Simulation summary

The (110) surface of Heusler Co2FeGe (Fm-3m) (8.0 Å film) was studied in revPBE, where its calculated band gap E_g equals 0.0 eV.